{"compound": "SiC", "space_group": "P63mc", "system": "slip by 1/3[-1100] on (0001), 4H polytype, in the glide set", "method": "r²SCAN", "remark": "not checked against measurements", "γ_us (normal relaxation only) [mJ/m²]": 3120, "position of the unstable stacking fault as a fraction of the slip vector (normal relaxation only)": 0.5, "τ_max (relaxed only along the normal) [GPa]": 55.80, "generalized stacking fault energy (GSFE) at the end of the slip path, relaxed only normal to the fault plane [mJ/m²]": 17.1}
{"compound": "Al3Sc (scandium trialuminide)", "space_group": "Pm-3m, no. 221", "system": "γ-line for a rigid shift of 1/6[11-2] on the (111) plane, glide-plane interlayer distance 2.34 Å, biaxially stretched by 2% parallel to the slip plane", "method": "r²SCAN", "remark": "not checked against measurements", "γ_us (normal relaxation only) [mJ/m²]": 624, "position of the unstable stacking fault as a fraction of the slip vector (normal relaxation only)": 0.76, "τ_max (relaxed only along the normal) [GPa]": 7.59, "generalized stacking fault energy (GSFE) at the end of the slip path, relaxed only normal to the fault plane [mJ/m²]": 581}
{"compound": "RhSi (rhodium silicide)", "space_group": "P2_13, no. 198", "system": "slip on (001) with slip vector [100], interlayer distance across the slip plane: 1.43 Å", "method": "PBEsol on r2SCAN geometries", "remark": "not checked against measurements", "unstable stacking fault energy γ_usf with in-plane relaxation also allowed [mJ/m²]": 1545}
{"compound": "GaSb", "space_group": "F-43m", "system": "slip by 1/2[1-10] on (111), in the glide set", "method": "LDA on r2SCAN geometries", "remark": "not checked against measurements", "unstable stacking fault energy γ_usf with in-plane relaxation also allowed [mJ/m²]": 1111}
{"compound": "ZnS", "space_group": "F-43m", "system": "slip by 1/2[1-10] on (111), in the shuffle set, with 10×10²⁰ free electrons per cm³", "method": "LDA on r2SCAN geometries", "remark": "not checked against measurements", "γ_us (normal relaxation only) [mJ/m²]": 816}
{"compound": "CdSe (cadmium selenide)", "space_group": "F-43m, no. 216", "system": "γ-line for a rigid shift of 1/2[1-10] on the (111) plane, shuffle-type slip plane", "method": "HSE06 on r2SCAN geometries", "remark": "not checked against measurements", "γ_us (normal relaxation only) [mJ/m²]": 536}
{"compound": "Ge", "space_group": "Fd-3m", "system": "slip by 1/2[1-10] on (111), in the shuffle set, under 2% compressive biaxial strain in the plane", "method": "r²SCAN", "remark": "not checked against measurements", "γ_us (normal relaxation only) [mJ/m²]": 1429, "position of the unstable stacking fault as a fraction of the slip vector (normal relaxation only)": 0.5, "τ_max (relaxed only along the normal) [GPa]": 12.02}
{"compound": "AlN (aluminum nitride)", "space_group": "P6_3mc, no. 186", "system": "γ-line for a rigid shift of 1/3[1-100] on the (0001) plane, glide-set plane, stretched 3% along the slip-plane normal, with the work term of that constant normal stress included in the energy", "method": "LDA on r2SCAN geometries", "remark": "not checked against measurements", "γ_us (normal relaxation only) [mJ/m²]": 2239, "generalized stacking fault energy (GSFE) at the end of the slip path, relaxed only normal to the fault plane [mJ/m²]": 134}